{"compound": "hexagonal Pd6Ge2P", "space_group": "P-62m, no. 189", "method": "r²SCAN", "magnetic moment [μB per atom]": 0.00}